Within r2SCAN+rVV10, Cs2Y2PuS6 (C2/m, No. 12) is found to have an elastic constant (C46) of 6.1 GPa.
C2H5Li2NO6S (Pna21, No. 33) was studied in r2SCAN+rVV10, where its elastic constant (C44) equals 24.6 GPa, its elastic constant (C55) equals 14.8 GPa and its elastic constant (C66) equals 14.5 GPa.
Within r²SCAN, ordered Hf0.5Zr0.5Mn2 (R3m, No. 160) is found to have an elastic constant (C11) of 203 GPa, an elastic constant (C12) of 4.4 GPa, an elastic constant (C13) of 12.7 GPa, an elastic constant (C33) of 174 GPa, an elastic constant (C44) of 75.9 GPa and an elastic constant (C14) of 5.0 GPa.
Within r2SCAN+U, MnFe2Ti3(PO4)6 (P1, No. 1) is found to have an elastic constant (C45) of -2.7 GPa, an elastic constant (C46) of -6.0 GPa and an elastic constant (C56) of 0.1 GPa.
Within r²SCAN, Pd2PtAl (Fmmm, No. 69) is found to have an elastic constant (C11) of 213 GPa, an elastic constant (C12) of 186 GPa, an elastic constant (C13) of 173 GPa, an elastic constant (C22) of 239 GPa, an elastic constant (C23) of 156 GPa and an elastic constant (C33) of 244 GPa.
Within r²SCAN, Ti2Ta2C3 (C2/m, No. 12) is found to have an elastic constant (C44) of 149 GPa, an elastic constant (C55) of 136 GPa, an elastic constant (C66) of 127 GPa, an elastic constant (C15) of 41.2 GPa, an elastic constant (C25) of -5.8 GPa and an elastic constant (C35) of 45.3 GPa.
ScPd5Pt6 (Immm, No. 71) was studied in r²SCAN, where its elastic constant (C11) equals 275 GPa, its elastic constant (C12) equals 179 GPa, its elastic constant (C13) equals 201 GPa, its elastic constant (C22) equals 282 GPa, its elastic constant (C23) equals 173 GPa and its elastic constant (C33) equals 278 GPa.
Sr2LaBiO6 (R-3, No. 148) was studied in r²SCAN, where its elastic constant (C11) equals 204 GPa, its elastic constant (C12) equals 95.2 GPa, its elastic constant (C13) equals 62.9 GPa, its elastic constant (C33) equals 154 GPa, its elastic constant (C44) equals 44.8 GPa and its elastic constant (C14) equals -13.2 GPa.